DFT results

1. rhombohedral ordered In$_{0.625}$Ga$_{0.375}$P in No. 160: PBEsol (remark: without LO-TO splitting) highest optical phonon frequency at Γ 369 cm-1
2. ZnBiI in Cmcm, +1.6% uniaxial strain along [001]: MACE-MPA-0+D3(BJ) (machine-learned potential) average volume per atom 34.4 Å^3/atom
3. cubic La$_3$ScS in No. 221: PET-OMat-S (machine-learned potential) bulk modulus B 44 GPa
4. tetragonal ordered Mg$_{0.2}$Hg$_{0.8}$O in No. 82: r²SCAN formation enthalpy -0.74 eV per atom